r2SCAN with semicore states predicts that an O atom (bonded to 2 In and 1 Zn at 1.94 to 2.10 Å) (the lower in coupling of 2 such) in non-crystalline InGaZnO$_4$ formed by cooling at 3 kelvin per picosecond (defect-free, quenched sample 3) (remark: such values missed their lab check; a learned potential made the glass) has a ¹⁷O quadrupole coupling constant (C_Q) of 4.66 MHz.

r2SCAN meta-GGA gives an O atom (bonded to 4 In; 3.07 Å from the defect) at interstitial H (charge -1; as H on metal; nearest metals In at 1.9 Å, In at 2.0 Å, In at 2.9 Å, In at 3.1 Å and In at 3.1 Å) in amorphous In$_2$O$_3$ (a-In$_2$O$_3$) (remark: such values missed their lab check; a learned potential made the glass; usually not the lowest form at this charge) a ¹⁷O quadrupole coupling constant (C_Q) of -2.12 MHz and an EFG asymmetry parameter η of 0.63.